Q: What does HSE06 give for the (010) surface of Pb3SeTe2 [Pmmn] (12.7 Å film)?
A: The nearest-neighbor distance averaged over all atoms is 2.984 Å, the slab thickness d between the centres of the outermost atoms is 9.936 Å and the smallest interatomic separation is 2.837 Å.

Task: estimate the MACE-MPA-0 (machine-learned potential) result for a substitutional nickel impurity at the copper site (Ni_Cu) in monoclinic CoCu2Al4 [#12] (1 out of 10).
Answer: energy of substitution -0.73 eV

Task: estimate the HISS+SOC result for a (11-20)-oriented rhombohedral SrIn2SnO6 surface [#148] (thickness t = 5.5 Å).
Answer: calculated direct gap Eg,dir 4.079 eV

Task: estimate the r²SCAN+rVV10 result for a substitutional molybdenum impurity at the aluminum site (Mo_Al) in scandium orthoaluminate perovskite (1 out of 8).
Answer: total spin magnetic moment of the cell 3 μB and maximum local spin moment 1.721 μB